First-principles data

compound & space group & case & method & remark & E_a of Al net-transport diffusivity (not tracer) at 300 °C, ∥ c [eV] & log10 D_Al (cm²/s) at 100 °C, ∥ c, net transport, not tracer & log10 D_Al (cm²/s) at 300 °C, ∥ c, net transport, not tracer & log10 D_Al (cm²/s) at 400 °C, ∥ c, net transport, not tracer & pre-exponential factor of the net-transport (non-tracer) diffusion coefficient of Al along the c axis [cm²/s] & activation volume ΔV* of the net-transport diffusion coefficient of Al along c (not the tracer coefficient) [atomic volumes] \\
\hline
Al3 Ni5 & Cmmm, No. 65 & stoichiometric crystal, with the a axis shorter than b & r2SCAN + transition-state theory with r2SCAN vibrations & this method missed its lab check on diffusion in compounds; a lower path may exist & 2.97 & -41.1 & -27.1 & -23.2 & 0.1 & 0.70 \\